DFT results

| Formula | Symmetry | System | Method | Remark | Result |
|---|---|---|---|---|---|
| GaAs | F-43m | Zn on Ga's site at the As core of the perfect 60° dislocation, Burgers vector 1/2⟨110⟩, line along ⟨110⟩, glide plane (111), core structure: glide set, with a 5/7 ring and a single period, one defect per 16.0 Å of line | DFT-r2SCAN | - | shortest interatomic distance to Zn at the core in charge state -1 2.46 Å; q_Löwdin(Zn) at the dislocation core, defect charge q = -1 1.22 e; core-centre distance of the minimum-energy site, charge -1 3.8 Å; ΔV/V (Voronoi) of its most favorable site in the clean core (q = -1) 10.9 % |
| interstitial Zn in amorphous ZrSiO4 | - | for q = 0, averaged over cells with only the lowest-energy site of each counted | DFT-r2SCAN | this method missed its lab check; a learned potential made the glass | first-neighbour distance of the Zn atom 1.96 Å |